Zr2NiS4 (space group Cm) by DFT-r2SCAN → volume 19.3 Å³ per atom
Ag3InSn3Bi (space group Pmm2) by DFT-PBEsol → volume 23.4 Å³ per atom
AcCuTeO6 (space group P312) by DFT-PBEsol → volume 13.8 Å³ per atom
tin monocarbide (space group P63mc) by DFT-r2SCAN → volume 16.1 Å³ per atom